amorphous In-Zn oxide (In:Zn = 5:1), In atom (bonded to 5 O; 2.38 Å from the defect) at an O vacancy (charge +2; the missing O was bonded to 4 In; nearest metals In at 2.4 Å, In at 2.4 Å, In at 2.6 Å, In at 2.7 Å and In at 3.6 Å); r²SCAN (remark: not checked against measurements; a learned potential made the glass; without the cell's charged background, about 0.2 eV higher per unit of positive charge; with the core hole its sign may differ); initial-state In 1s binding-energy shift (relative to its element's mean in the defect-free film): -0.07 eV; initial-state In 1s binding-energy shift (relative to the same atom without the defect): 0.04 eV
amorphous In-Ga-Zn oxide (In:Ga:Zn = 10:1:1), In atom (bonded to 6 O; 3.65 Å from the defect) at an O vacancy with one H 3.3 Å away (charge -1; as H on metal; the missing O was bonded to 2 Ga and 1 Zn; the metals nearest to the vacant site are Ga at 1.6 Å, In at 2.0 Å, Ga at 2.2 Å, Zn at 3.3 Å and In at 3.7 Å); r²SCAN (remark: not checked against measurements; a learned potential made the glass; it may ionize in a larger cell; metals trap two of the electrons, and in HSE06 such forms are almost never as stable as charge +1; includes a lasting rearrangement of the glass; without the cell's charged background, about 0.2 eV higher per unit of positive charge; with the core hole its sign may differ); initial-state In 1s binding-energy shift (relative to its element's mean in the defect-free film): -0.02 eV; initial-state In 1s binding-energy shift (relative to the same atom without the defect): 0.10 eV
amorphous In-Ga oxide (In:Ga = 1:1), In atom (neighbours O at 2.09, 2.11, 2.25 and 2.35 Å; H at 1.73 Å; nearest metal In at 3.15 Å; 1.73 Å from the defect) at an O vacancy with one H 2.5 Å away (charge -1; as H on metal; the missing O was bonded to 3 In; the metals nearest to the vacant site are In at 1.6 Å, In at 1.9 Å, In at 2.2 Å, Ga at 3.2 Å and In at 3.5 Å); r²SCAN (remark: not checked against measurements; a learned potential made the glass; metals trap two of the electrons, and in HSE06 such forms are almost never as stable as charge +1; without the cell's charged background, about 0.2 eV higher per unit of positive charge; with the core hole its sign may differ); initial-state In 1s binding-energy shift (relative to its element's mean in the defect-free film): 0.00 eV; initial-state In 1s binding-energy shift (relative to the same atom without the defect): -0.01 eV
a-In–Ga–Zn–O with cation ratio In:Ga:Zn = 2:1:2, In atom (bonded to 5 O and 1 H; to 6 O without the defect; 2.04 Å from the defect) at an O vacancy holding one H (charge -1; as H on metal; the missing O was bonded to 3 In and 1 Zn; nearest metals In at 1.8 Å, In at 2.2 Å, Zn at 2.2 Å, In at 2.3 Å and Zn at 3.7 Å); r²SCAN (remark: not checked against measurements; a learned potential made the glass; it may ionize in a larger cell; metals trap two of the electrons, and in HSE06 such forms are almost never as stable as charge +1; without the cell's charged background, about 0.2 eV higher per unit of positive charge; with the core hole its sign may differ); initial-state In 1s binding-energy shift (relative to its element's mean in the defect-free film): -0.04 eV; initial-state In 1s binding-energy shift (relative to the same atom without the defect): 0.27 eV
non-crystalline In-Zn oxide of metal composition In:Zn = 2:1, In atom (bonded to 6 O; to 5 O without the defect; 3.83 Å from the defect) at interstitial H (charge -1; as H on metal; nearest metals In at 1.8 Å, In at 1.9 Å, Zn at 2.6 Å, In at 3.2 Å and Zn at 3.5 Å); r²SCAN (remark: not checked against measurements; a learned potential made the glass; usually not the lowest form at this charge; without the cell's charged background, about 0.2 eV higher per unit of positive charge; with the core hole its sign may differ); initial-state In 1s binding-energy shift (relative to its element's mean in the defect-free film): -0.32 eV; initial-state In 1s binding-energy shift (relative to the same atom without the defect): -0.34 eV
a-In–Ga–Zn–O with cation ratio In:Ga:Zn = 5:1:3, In atom (neighbours O at 2.14, 2.14, 2.14, 2.26, 2.33 and 2.45 Å; nearest metal Zn at 3.06 Å; 2.08 Å from the defect) at an O vacancy (charge +2; the missing O was bonded to 2 In and 2 Zn; nearest metals In at 2.1 Å, Zn at 2.4 Å, In at 2.5 Å, Zn at 2.7 Å and Zn at 2.9 Å); r²SCAN (remark: not checked against measurements; a learned potential made the glass; includes a lasting rearrangement of the glass; without the cell's charged background, about 0.2 eV higher per unit of positive charge; with the core hole its sign may differ); initial-state In 1s binding-energy shift (relative to its element's mean in the defect-free film): 0.36 eV; initial-state In 1s binding-energy shift (relative to the same atom without the defect): 0.40 eV
amorphous In-Ga-Zn oxide (In:Ga:Zn = 4:1:1), In atom (bonded to 5 O; 3.47 Å from the defect) at interstitial H (charge -1; as H on metal; nearest metals In at 1.8 Å, In at 3.1 Å, In at 3.4 Å, In at 3.5 Å and In at 3.5 Å); r²SCAN (remark: not checked against measurements; a learned potential made the glass; usually not the lowest form at this charge; without the cell's charged background, about 0.2 eV higher per unit of positive charge; with the core hole its sign may differ); initial-state In 1s binding-energy shift (relative to its element's mean in the defect-free film): -0.21 eV; initial-state In 1s binding-energy shift (relative to the same atom without the defect): -0.05 eV
non-crystalline In-Ga oxide of metal composition In:Ga = 2:1, In atom (neighbours O at 2.11, 2.16, 2.32, 2.33 and 2.38 Å; H at 1.85 Å; nearest metal In at 3.28 Å; 1.85 Å from the defect) at interstitial H (charge -1; as H on metal; nearest metals In at 1.8 Å, In at 2.0 Å, In at 2.1 Å, Ga at 3.2 Å and In at 3.5 Å); r²SCAN (remark: not checked against measurements; a learned potential made the glass; usually not the lowest form at this charge; without the cell's charged background, about 0.2 eV higher per unit of positive charge; with the core hole its sign may differ); initial-state In 1s binding-energy shift (relative to its element's mean in the defect-free film): 0.35 eV; initial-state In 1s binding-energy shift (relative to the same atom without the defect): 0.43 eV
a-In–Ga–Zn–O with cation ratio In:Ga:Zn = 1:4:1, In atom (bonded to 6 O; 4.00 Å from the defect) at an O vacancy holding two H (charge +2; as one H on metal and a hydroxyl; the missing O was bonded to 2 Ga and 1 Zn; nearest metals Ga at 1.8 Å, Ga at 1.9 Å, Zn at 2.6 Å, Ga at 2.9 Å and Ga at 3.7 Å); r²SCAN (remark: not checked against measurements; a learned potential made the glass; without the cell's charged background, about 0.2 eV higher per unit of positive charge; with the core hole its sign may differ); initial-state In 1s binding-energy shift (relative to its element's mean in the defect-free film): 0.76 eV; initial-state In 1s binding-energy shift (relative to the same atom without the defect): 0.43 eV
a-In–Ga–Zn–O with cation ratio In:Ga:Zn = 2:3:1, In atom (neighbours O at 2.08, 2.10 and 2.11 Å; H at 1.77 and 2.19 Å; nearest metal Ga at 3.19 Å; 1.77 Å from the defect) at an O vacancy holding two H (charge 0; as two H on metals; the missing O was bonded to 1 In and 2 Ga; nearest metals In at 1.9 Å, Ga at 2.0 Å, Ga at 2.5 Å, Ga at 3.2 Å and Ga at 3.6 Å); r²SCAN (remark: not checked against measurements; a learned potential made the glass; includes a lasting rearrangement of the glass; with the core hole its sign may differ); initial-state In 1s binding-energy shift (relative to its element's mean in the defect-free film): 0.28 eV; initial-state In 1s binding-energy shift (relative to the same atom without the defect): 0.36 eV
a-In–Ga–Zn–O with cation ratio In:Ga:Zn = 2:1:3, In atom (with a share of the trapped electrons; neighbours O at 2.07, 2.21, 2.34 and 2.47 Å; nearest metal In at 2.72 Å; 2.84 Å from the defect) at interstitial H (charge -1; as a hydroxyl; nearest metals Ga at 2.3 Å, Zn at 2.6 Å, Ga at 2.6 Å, In at 2.8 Å and In at 2.8 Å); r²SCAN (remark: not checked against measurements; a learned potential made the glass; metals trap two of the electrons, and in HSE06 such forms are almost never as stable as charge +1; includes a lasting rearrangement of the glass; without the cell's charged background, about 0.2 eV higher per unit of positive charge; with the core hole its sign may differ); initial-state In 1s binding-energy shift (relative to its element's mean in the defect-free film): 0.38 eV; initial-state In 1s binding-energy shift (relative to the same atom without the defect): 0.07 eV
a-In–Ga–Zn–O with cation ratio In:Ga:Zn = 3:1:1, In atom (bonded to 5 O and 1 H; to 6 O without the defect; 1.99 Å from the defect) at an O vacancy holding two H (charge 0; as two H on metals; the missing O was bonded to 4 In; nearest metals In at 2.1 Å, In at 2.2 Å, In at 2.4 Å, In at 2.6 Å and In at 3.8 Å); r²SCAN (remark: not checked against measurements; a learned potential made the glass; the structure isn't a minimum in HSE06; with the core hole its sign may differ); initial-state In 1s binding-energy shift (relative to its element's mean in the defect-free film): 0.35 eV; initial-state In 1s binding-energy shift (relative to the same atom without the defect): 0.32 eV